Calculated properties

wurtzite AlN, Sb_N, charge -1, spin 1/2, about Cs symmetry, nucleus: N with 4 Al at 1.86 to 1.93 Å, 1.93 Å from the atom with the most spin by HSE06 hybrid DFT -> principal ¹⁴N hyperfine value (smallest in size) 24.7 MHz, principal ¹⁴N hyperfine value (middle in size) 24.8 MHz, principal ¹⁴N hyperfine value (largest in size) 29.0 MHz, core-polarization part of the isotropic ¹⁴N hyperfine coupling -0.77 MHz